Simulation summary

Q: What does r2SCAN+rVV10 give for a surface As atom (bonded to 3 Ga, and to Ti of the adsorbate; 0.3 Å below the adsorbate-free surface's top heavy atom) beside the adsorbed product of the step TiCl4 → TiCl3* + Cl* on bare, unpassivated (110) GaAs (coverage 0.74 per nm²) (remark: the product may have lower forms)?
A: The distance from As to its nearest bonded Ga neighbour is 2.47 Å, the longest As–Ga bond length is 2.59 Å and the length of the As-Ti bond to the adsorbed species is 2.46 Å.